DFT results

According to r2SCAN, an interstitial H atom near the interface of a GeO2 layer on Ge(110) (4.8 Å into the amorphous GeO2 from interface 2, bonded to 1 O at charge +1, bonded to 1 O at charge -1, Fermi level at the VBM of Ge, against H2 molecules) (remark: one site in one model; the H stays a proton, with its electrons on the stack's own atoms; not checked against measurements) has a formation energy (q = 0) of 1.18 eV.
According to rev-vdW-DF2, an ordered monolayer of the phosphonic acid C6H2F5O3P (R-PO(OH)2 → RPO3H* + ½ H2, R = pentafluorophenyl) on bare NiAl(110) (2.89 molecules per nm², 1 per cell) (remark: this kind of calculation missed its lab check; such changes were mostly too negative) has a WF shift vs. uncoated substrate of -0.40 eV.